rev-vdW-DF2 run on tetragonal RuAl2 (I4/mmm), Cd atom occupying an Al lattice site, 1 in 32 (remark: doubtful: it includes the strain energy of another functional's geometry) finished: substitution energy = 2.07 eV
r2SCAN run on cubic Nb2Ru6B (Fm-3m), Ti atom occupying a Nb lattice site, 1 in 8 finished: substitution energy = -0.11 eV
BEEF-vdW run on monoclinic LaCoC2 (Cc), Ni atom occupying a Co lattice site, 1 in 8 finished: substitution energy = -0.03 eV
HSE06 run on orthorhombic Mg2CdZnTe4 (Amm2), In atom occupying a Cd lattice site, 1 in 4 finished: substitution energy = 1.30 eV
LDA run on tetragonal Zr2PtNi2 (P4/mbm), Au atom occupying a Pt lattice site, 1 in 6 (remark: doubtful: it includes the strain energy of another functional's geometry) finished: substitution energy = 0.65 eV
MACE-MPA-0 (machine-learned potential) run on tetragonal Cs2HfBrI5 (I4mm), Rb atom occupying a Cs lattice site, 1 in 8 finished: substitution energy = 0.27 eV
PBEsol run on cubic CaCu4In (F-43m), Zr atom occupying a Ca lattice site, 1 in 4 finished: substitution energy = -0.30 eV
HSE06 run on orthorhombic Ga8PAs5Sb2 (Pmm2), Ge atom occupying an As lattice site (site 2 of 3), 1 in 10 (remark: doubtful: it includes the strain energy of another functional's geometry) finished: substitution energy = 1.55 eV
BEEF-vdW run on InGa2AlSe4 (P3m1), Pb substituting for Al (next to 1 In and 3 Se), 1 in 6 (remark: doubtful: it includes the strain energy of another functional's geometry) finished: substitution energy = 1.40 eV
HSE06 run on Pt2PdAl (P4/mbm), Zn substituting for Al, 1 in 8 finished: substitution energy = 1.43 eV
HSE06 run on palmierite-type Sr3V2O8, Al atom occupying a vanadium lattice site, 1 in 8 (remark: doubtful: two programs disagree under PBEsol) finished: substitution energy = 5.66 eV
HSE06 run on D022 NbAl3 (I4/mmm), W substituting for Al (site 2 of 2), 1 in 27 (remark: doubtful: it includes the strain energy of another functional's geometry) finished: substitution energy = 3.00 eV
HSE06 run on Cd2Hg2Se3Te (P3m1), Sb substituting for Se (next to 1 Cd and 3 Hg), 1 in 12 finished: substitution energy = 1.70 eV
MACE-MPA-0 (machine-learned potential) run on cubic LaAg4Zn (F-43m), Sm atom occupying a La lattice site, 1 in 4 finished: substitution energy = 0.08 eV
mBEEF run on orthorhombic ScGaAl2N4 (Cmmm), Ge atom occupying a Ga lattice site, 1 in 4 (remark: doubtful: it includes the strain energy of another functional's geometry) finished: substitution energy = 2.52 eV
r2SCAN run on monoclinic MnFeCo2Ni4 (C2/m), Ti atom occupying a Mn lattice site, 1 in 4 (remark: doubtful: it includes the strain energy of another functional's geometry) finished: substitution energy = -0.62 eV